| formula | case | functional | remark | fraction of the bulk out-of-plane polarization retained at the center of the film [%] |
|---|---|---|---|---|
| short-circuited Ru/wz-Al0.67Sc0.33N/Ru heterostructure with all layers (0001)-oriented | single-domain film 10 cation planes thick, atomically sharp interfaces, less abundant cation ordered in zigzag chains, hexagonal close-packed ruthenium strained to match the film | r2SCAN+rVV10 | not checked against measurements | 102 |